When a surface Ru atom (bonded to 2 H and 9 Ru, and to C of the adsorbate; 0.1 Å above the adsorbate-free surface's top heavy atom) beside reacted C2H2 (turned into C2H3 (with H from the slab, on Ru)) on (0001) surface of ruthenium with every fcc hollow occupied by one hydrogen atom (coverage 0.99 × 10¹⁴ cm⁻²) is calculated with r2SCAN+rVV10 (remark: other products may be lower), the smallest bond length d(Ru–H) is 1.82 angstrom, the distance from Ru to its farthest bonded H neighbor is 1.83 angstrom, the shortest Ru-Ru bond distance is 2.66 angstrom, the Ru-Ru bond length (max) is 2.75 angstrom and the ruthenium–carbon bond distance to the adsorbate is 2.01 angstrom.